Simulation summary

crystal  space group  case  theory  result
(100) CoNi<sub>2</sub>Si<sub>6</sub> surface  Immm, orthorhombic  film thickness 3.8 Å  r2SCAN meta-GGA  average nearest-neighbor distance ⟨d<sub>NN</sub>⟩ 2.279 angstrom; slab thickness between the outermost nuclei 2.061 angstrom; minimum nearest-neighbour distance 2.271 angstrom
(10-11) GeBi<sub>2</sub>Se<sub>2</sub>Te<sub>2</sub> surface  R-3m, rhombohedral  film thickness 3.6 Å  DFT (PBEsol)  average nearest-neighbor distance ⟨d<sub>NN</sub>⟩ 2.764 angstrom; slab thickness between the outermost nuclei 2.327 angstrom; minimum nearest-neighbour distance 2.625 angstrom
(010) ScVB<sub>2</sub> surface  P2<sub>1</sub>/m, monoclinic  film thickness 4.6 Å  DFT (PBEsol)  average nearest-neighbor distance ⟨d<sub>NN</sub>⟩ 1.985 angstrom; slab thickness between the outermost nuclei 3.716 angstrom; minimum nearest-neighbour distance 1.675 angstrom
(100) HfPtGe<sub>2</sub> surface  Pmn2<sub>1</sub>, orthorhombic  film thickness 5.7 Å  DFT (PBEsol)  average nearest-neighbor distance ⟨d<sub>NN</sub>⟩ 2.591 angstrom; slab thickness between the outermost nuclei 4.440 angstrom; minimum nearest-neighbour distance 2.403 angstrom
ReMoW<sub>2</sub>S<sub>8</sub>  -  isolated sheet  DFT (PBEsol)  average nearest-neighbor distance ⟨d<sub>NN</sub>⟩ 2.386 angstrom; z<sub>max</sub> − z<sub>min</sub> of the atomic positions 3.281 angstrom; a 6.244 angstrom; unit-cell parameter b 10.90 angstrom; mean nearest-neighbour (NN) distance of molybdenum for a coordination number of 6 2.393 angstrom; mean nearest-neighbour (NN) distance of rhenium for a coordination number of 6 2.388 angstrom
Pb4SnSe5  R-3m  (11-20) surface, 4.4 Å film  DFT (PBE)  average nearest-neighbor distance ⟨d<sub>NN</sub>⟩ 2.832 angstrom; slab thickness between the outermost nuclei 1.972 angstrom; minimum nearest-neighbour distance 2.762 angstrom
(110) pyrite palladium diselenide surface  -  film thickness 4.5 Å  DFT (PBEsol)  average nearest-neighbor distance ⟨d<sub>NN</sub>⟩ 2.378 angstrom; slab thickness between the outermost nuclei 4.667 angstrom; minimum nearest-neighbour distance 2.318 angstrom
IrAl  -  film with its surfaces parallel to the (110) planes, approximately 11 Å thick, with W on the outermost Al sites  DFT (PBEsol)  average nearest-neighbor distance ⟨d<sub>NN</sub>⟩ 2.577 angstrom; z<sub>max</sub> − z<sub>min</sub> of the atomic positions 8.821 angstrom; substituent–host nearest-neighbor distance in the film 2.597 angstrom